WZrS2Te2 (P-6m2, No. 187); rVV10; formation energy per atom -0.6 eV atom⁻¹
Ca4As2S (P3m1, No. 156); DFT-PBE (remark: doubtful: it includes the strain energy of another functional's geometry); formation energy per atom -1.0 eV atom⁻¹